We ran r2SCAN on InRuSc [I4mm, No. 107] and found that its bulk modulus is 125 GPa.

We ran r2SCAN on Sn4FeMn [I4/mcm, No. 140] and found that its bulk modulus is 69 GPa.

When V4MnIr5 [P4/mmm] is calculated with r2SCAN, the bulk modulus is 265 GPa.

In experiments on Pr (P63/mmc), the bulk modulus is 29.5 GPa (polycrystal, 300 K). We ran r2SCAN on alpha-praseodymium and found that its bulk modulus is 32 GPa.

When ZnCaSrSbP [Cmc2_1, No. 36] is calculated with r²SCAN+rVV10, the bulk modulus is 45 GPa.

We ran r2SCAN on Ag5ScLa6 [Cmmm, No. 65] and found that its bulk modulus is 49 GPa.

We ran r2SCAN on Au6PdMg2 [C2/m, No. 12] and found that its bulk modulus is 130 GPa.

When Zr5FePb3 [P63/mcm] is calculated with r2SCAN, the bulk modulus is 106 GPa.

We ran r2SCAN on Au3Mn [Pmmn, No. 59] and found that its bulk modulus is 136 GPa.

We ran r2SCAN on Al2Ag4TiSc [P4/mmm, No. 123] and found that its bulk modulus is 115 GPa.

We ran r2SCAN on platinum monogermanide [C2/m, No. 12] and found that its bulk modulus is 149 GPa.

We ran r²SCAN+rVV10 on SmCs3P2S8 [P2_1/c, No. 14] and found that its bulk modulus is 22 GPa.

When Pr3Sb5O12 [I-43m] is calculated with r2SCAN, the bulk modulus is 62 GPa.

We ran r²SCAN+rVV10 on (NH4)2SrFe(CN)6 [P21/c] and found that its bulk modulus is 35 GPa.

When VMnF4 [P2_1/c, No. 14] is calculated with r²SCAN+U, the bulk modulus is 99 GPa.

When lithium manganese hydroxysulfate [P2_1/c, No. 14] is calculated with r²SCAN+U, the bulk modulus is 50 GPa.